amorphous Ga-Zn-O with Ga:Zn = 2:1, H atom (of a hydroxyl; nearest O at 0.989 and 1.62 Å; its O has Ga at 1.88 Å (which has 5 O), Zn at 1.90 Å (4 O)) at interstitial H (charge +1; as a hydroxyl; nearest metals Ga at 2.4 Å, Zn at 2.5 Å, Zn at 2.6 Å, Ga at 2.7 Å and Ga at 3.0 Å) | LAK on r2SCAN geometries (remark: such values missed their lab check, which had only other elements; a learned potential made the glass; includes a lasting rearrangement of the glass) | ²H C_Q: 0.208 MHz | η (EFG): 0.08
amorphous Ga2O3, H atom (of a hydroxyl; nearest O at 1.035 and 1.44 Å; its O has Ga at 1.89 Å (which has 4 O), Ga at 2.00 Å (4 O)) at an O vacancy holding two H (charge +2; as one H on metal and a hydroxyl; the missing O was bonded to 3 Ga; nearest metals Ga at 1.8 Å, Ga at 1.8 Å, Ga at 2.3 Å, Ga at 2.9 Å and Ga at 3.3 Å) | r2SCAN (remark: such values missed their lab check, which had only other elements; a learned potential made the glass) | ²H C_Q: 0.127 MHz | η (EFG): 0.16
amorphous In-Ga oxide (In:Ga = 2:1), H atom (of a hydroxyl; nearest O at 0.977 and 1.98 Å; its O has Ga at 2.02 Å (which has 5 O), In at 2.14 Å (4 O), In at 2.48 Å (6 O)) at interstitial H (charge -1; as a hydroxyl; nearest metals Ga at 2.5 Å, In at 2.5 Å, In at 2.9 Å, In at 2.9 Å and Ga at 2.9 Å) | LAK on r2SCAN geometries (remark: such values missed their lab check, which had only other elements; a learned potential made the glass; metals trap two of the electrons, and in HSE06 such forms are almost never as stable as charge +1; includes a lasting rearrangement of the glass) | ²H C_Q: 0.256 MHz | η (EFG): 0.04
amorphous In-Ga-O with In:Ga = 1:1, H atom (neighbours In at 1.80 Å (which has 4 O), In at 2.02 Å (4 O); nearest O at 2.69 and 2.76 Å) at an O vacancy holding two H (charge 0; as two H on metals; the missing O was bonded to 3 In and 1 Ga; nearest metals In at 1.9 Å, In at 2.1 Å, Ga at 2.4 Å, In at 2.5 Å and In at 3.9 Å) | LAK on r2SCAN geometries (remark: such values missed their lab check, which had only other elements; a learned potential made the glass) | ²H C_Q: 0.066 MHz | η (EFG): 0.23
amorphous Ga-Zn-O with Ga:Zn = 1:1, H atom (neighbours Ga at 1.66 Å (which has 3 O), Ga at 1.92 Å (4 O), Zn at 2.21 Å (4 O); nearest O at 2.39 and 2.45 Å) at an O vacancy holding one H (charge +1; as H on metal; the missing O was bonded to 2 Ga and 1 Zn; nearest metals Ga at 1.8 Å, Ga at 1.9 Å, Zn at 2.6 Å, Zn at 2.9 Å and Ga at 3.3 Å) | HSE06 on r2SCAN geometries (remark: such values missed their lab check, which had only other elements; a learned potential made the glass) | ²H C_Q: 0.080 MHz | η (EFG): 0.14
amorphous In-Zn-O with In:Zn = 1:1, H atom (of a hydroxyl; nearest O at 1.009 and 1.62 Å; its O has Zn at 2.00 Å (which has 4 O), In at 2.20 Å (5 O), In at 2.22 Å (5 O)) at an O vacancy holding two H (charge +2; as one H on metal and a hydroxyl; the missing O was bonded to 2 In and 2 Zn; nearest metals Zn at 1.9 Å, In at 2.1 Å, Zn at 2.6 Å, In at 3.0 Å and In at 3.6 Å) | LAK on r2SCAN geometries (remark: such values missed their lab check, which had only other elements; a learned potential made the glass) | ²H C_Q: 0.165 MHz | η (EFG): 0.02
amorphous In-Ga-Zn oxide (In:Ga:Zn = 10:1:1), H atom (of a hydroxyl; nearest O at 0.986 and 1.72 Å; its O has In at 2.17 Å (which has 6 O), In at 2.27 Å (5 O), Zn at 2.34 Å (5 O)) at interstitial H (charge -1; as a hydroxyl; nearest metals Ga at 2.4 Å, In at 2.6 Å, In at 2.7 Å, In at 2.7 Å and In at 3.2 Å) | HSE06 on r2SCAN geometries (remark: such values missed their lab check, which had only other elements; a learned potential made the glass; metals trap two of the electrons, and in HSE06 such forms are almost never as stable as charge +1; includes a lasting rearrangement of the glass) | ²H C_Q: 0.223 MHz | η (EFG): 0.02
amorphous In-Ga-Zn-O (In:Ga:Zn = 2:1:1), H atom (neighbours In at 1.79 Å (which has 4 O), Zn at 1.88 Å (3 O); nearest O at 2.38 and 2.39 Å) at an O vacancy holding one H (charge -1; as H on metal; the missing O was bonded to 1 In, 2 Ga and 1 Zn; nearest metals Ga at 1.6 Å, Ga at 1.6 Å, Zn at 2.1 Å, In at 2.1 Å and In at 3.7 Å) | r2SCAN (remark: such values missed their lab check, which had only other elements; a learned potential made the glass; it may ionize in a larger cell; metals trap two of the electrons, and in HSE06 such forms are almost never as stable as charge +1) | ²H C_Q: 0.068 MHz | η (EFG): 0.10
amorphous In-Ga-Zn oxide (In:Ga:Zn = 1:4:1), H atom (neighbours Ga at 1.68 Å (which has 4 O), Zn at 1.86 Å (4 O); nearest O at 2.44 and 2.47 Å) at interstitial H (charge -1; as H on metal; nearest metals Ga at 1.7 Å, Zn at 1.9 Å, Zn at 2.6 Å, Ga at 3.1 Å and Ga at 3.3 Å) | r2SCAN (remark: such values missed their lab check, which had only other elements; a learned potential made the glass; usually not the lowest form at this charge) | ²H C_Q: 0.041 MHz | η (EFG): 0.54
amorphous In-Zn-O with In:Zn = 2:1, H atom (of a hydroxyl; nearest O at 0.972 and 2.59 Å; its O has Zn at 2.11 Å (which has 4 O), In at 2.35 Å (6 O), In at 2.44 Å (6 O)) at interstitial H (charge +1; as a hydroxyl; nearest metals Zn at 2.4 Å, In at 2.8 Å, In at 2.8 Å, In at 2.9 Å and In at 3.2 Å) | LAK on r2SCAN geometries (remark: such values missed their lab check, which had only other elements; a learned potential made the glass) | ²H C_Q: 0.288 MHz | η (EFG): 0.02
amorphous Ga-Zn-O with Ga:Zn = 5:1, H atom (neighbours Ga at 1.63 Å (which has 2 O), Zn at 2.20 Å (4 O); nearest O at 2.55 and 2.65 Å) at an O vacancy with one H 2.9 Å away (charge -1; as H on metal; the missing O was bonded to 3 Ga; the metals nearest to the vacant site are Ga at 1.5 Å, Ga at 1.6 Å, Ga at 2.1 Å, Ga at 3.1 Å and Ga at 3.5 Å) | LAK on r2SCAN geometries (remark: such values missed their lab check, which had only other elements; a learned potential made the glass; metals trap two of the electrons) | ²H C_Q: 0.063 MHz | η (EFG): 0.06
amorphous In-Ga-Zn-O (In:Ga:Zn = 2:1:3), H atom (neighbours In at 1.83 Å (which has 5 O), In at 2.05 Å (5 O); nearest O at 2.61 and 2.72 Å) at an O vacancy holding two H (charge 0; as two H on metals; the missing O was bonded to 4 In; nearest metals In at 2.2 Å, In at 2.3 Å, In at 2.4 Å, In at 2.8 Å and Zn at 3.0 Å) | r2SCAN (remark: such values missed their lab check, which had only other elements; a learned potential made the glass) | ²H C_Q: 0.061 MHz | η (EFG): 0.06
amorphous In-Ga-O with In:Ga = 1:5, H atom (neighbours Ga at 1.52 Å (which has 3 O); nearest O at 2.44 and 2.44 Å) at interstitial H (charge -1; as H on metal; nearest metals Ga at 1.5 Å, Ga at 2.6 Å, Ga at 2.7 Å, In at 2.8 Å and Ga at 3.1 Å) | HSE06 on r2SCAN geometries (remark: such values missed their lab check, which had only other elements; a learned potential made the glass; usually not the lowest form at this charge; includes a lasting rearrangement of the glass) | ²H C_Q: 0.090 MHz | η (EFG): 0.08
amorphous In-Zn-O with In:Zn = 1:3, H atom (of a hydroxyl; nearest O at 1.017 and 3.07 Å; its O has Zn at 1.97 Å (which has 4 O), Zn at 2.00 Å (4 O), Zn at 2.05 Å (4 O); H at 1.30 Å) at two interstitial H from a split H2 (charge 0; as one H on metal and a hydroxyl; the metals nearest to either H are Zn at 1.6 Å, Zn at 2.3 Å, Zn at 2.4 Å, Zn at 2.4 Å and Zn at 2.6 Å) | HSE06 on r2SCAN geometries (remark: such values missed their lab check, which had only other elements; a learned potential made the glass) | ²H C_Q: 0.172 MHz | η (EFG): 0.01
amorphous In-Ga-Zn-O (In:Ga:Zn = 1:1:2), H atom (neighbours Zn at 1.68 Å (which has 3 O), In at 1.91 Å (5 O); nearest O at 2.59 and 2.82 Å) at an O vacancy holding one H (charge -1; as H on metal; the missing O was bonded to 2 In and 2 Zn; nearest metals Zn at 1.9 Å, In at 2.1 Å, Zn at 2.7 Å, In at 3.0 Å and Ga at 3.2 Å) | LAK on r2SCAN geometries (remark: such values missed their lab check, which had only other elements; a learned potential made the glass; metals trap two of the electrons, and in HSE06 such forms are almost never as stable as charge +1) | ²H C_Q: 0.059 MHz | η (EFG): 0.41
amorphous In-Zn-O with In:Zn = 1:5, H atom (of a hydroxyl; nearest O at 0.975 and 2.28 Å; its O has Zn at 2.04 Å (which has 4 O), Zn at 2.13 Å (4 O), Zn at 2.17 Å (5 O)) at interstitial H (charge +1; as a hydroxyl; nearest metals Zn at 2.4 Å, Zn at 2.4 Å, Zn at 2.5 Å, Zn at 2.8 Å and Zn at 2.8 Å) | LAK on r2SCAN geometries (remark: such values missed their lab check, which had only other elements; a learned potential made the glass) | ²H C_Q: 0.272 MHz | η (EFG): 0.02